With r²SCAN+rVV10, we obtain for sodium scandium chromium telluride (Na3Sc3CrTe8) [R-3m, no. 166] a magnetic moment of 0.2 μB/atom.
Calculations on C8H8Cd2N16 [P21/c, no. 14] with r²SCAN+rVV10 yield a per-atom electron population of the occupied Cd(4d) states of 10, a mean energy of the filled cadmium 4d states measured from the valence band edge of -6.59 eV, a per-atom electron population of the occupied C(2p) states of 2.2, a mean energy of the filled carbon 2p states measured from the valence band edge of -5.70 eV, a per-atom electron population of the occupied N(2p) states of 3.6 and a mean energy of the filled nitrogen 2p states measured from the valence band edge of -4.47 eV.